Computed values

Q: What does HISS+SOC give for hexagonal GaAl5(11-20) (space group P-6m2) (5.7 Å thick layer) (remark: doubtful: it includes the strain energy of another functional's geometry)?
A: The E_surf is 0.87 J/m2.

Q: What does DFT (PBEsol) give for orthorhombic Sr2AgZn (space group Amm2)?
A: The B0 is 29 GPa.

Q: What does HSE06+D3 give for a sheet of Hf3TiS2Se6 (space group C2) (2 layers)?
A: The ionization potential (IP) is 6.08 eV.

Task: estimate the DFT (r2SCAN) result for hexagonal CaAuSb(11-20) (space group P6_3mc) (4.6 Å thick layer) (remark: doubtful).
Answer: E_surf 0.75 J/m2

Q: What does r2SCAN-L give for Ta4NbIr5 (space group P4/mmm)?
A: The calculated band gap is 0.00 eV.

Task: estimate the mBEEF result for an Au_Pt center in trigonal Hf6PtGe2 (space group P31m) (1 out of 6).
Answer: density of electronic states g(E) within roughly 0.4 eV on either side of the Fermi level 0.859 states/eV per atom

Q: What does hybrid DFT (HSE06) give for monoclinic potassium tetrafluoropalladate(II) (space group C2/m)?
A: The calculated smallest valence-to-conduction band gap at the same k-point is 4.383 eV.

Q: What does GAM give for Sn5HgSe6 (space group C2/m)?
A: The density of electronic states g(E) within roughly 0.4 eV on either side of the Fermi level is 0.280 states/eV per atom.

Task: estimate the hybrid DFT (HSE06) result for rhombohedral MgY4Zn2Al(10-10) (space group R-3m) (7.3 Å thick layer).
Answer: density of electronic states g(E) within roughly 0.2 eV on either side of the Fermi level 0.786 states/eV per atom

Q: What does DFT (r2SCAN) give for a Bi_Sb center (next to 4 Ga) in trigonal GaAlAsSb (space group P3m1) (1 out of 9)?
A: The a-axis lattice constant is 4.191 Å, the unit cell dimension c is 20.57 Å, the mean distance between the dopant and its 4 nearest neighbours is 2.673 Å and the relative change in mean atomic volume is 0.633 %.

Q: What does DFT (r2SCAN) give for monoclinic cobalt digermanide(100) (space group C2/m) (7.2 Å thick layer)?
A: The average nearest-neighbor distance is 2.391 Å, the distance between the top and bottom atomic planes of the slab is 5.390 Å and the closest atom–atom distance is 2.349 Å.

Task: estimate the hybrid DFT (HSE06) result for the (010) surface of Cd2HgSeTe2 (space group Cm) (9.0 Å film).
Answer: E_surf 0.20 J/m2

Q: What does DFT (r2SCAN) give for a neutral V_Y center in cubic YRuZn4 (space group F-43m) (24-site supercell)?
A: The average outward relaxation of the first-neighbor shell around the defect is -0.032 Å and the maximum atomic displacement in the host lattice is 0.121 Å.

Q: What does DFT-LDA give for a Pb_W center in cubic tungsten (space group Im-3m) (1 out of 54) (remark: doubtful)?
A: The density of electronic states g(E) within roughly 0.4 eV on either side of the Fermi level is 0.546 states/eV per atom.

Task: estimate the hybrid DFT (HSE06) result for an I_Se center (site 2 of 2) in monoclinic ordered PbSe0.5Te0.5 (space group P2/m) (1 out of 6).
Answer: ΔE_sub 0.59 eV

Q: What does SevenNet-l3i5 (machine-learned potential) give for a Si_Pt center (site 3 of 3) in tetragonal Pt3Al (space group P4/mbm) (1 out of 24)?
A: The ΔE_sub is -0.39 eV.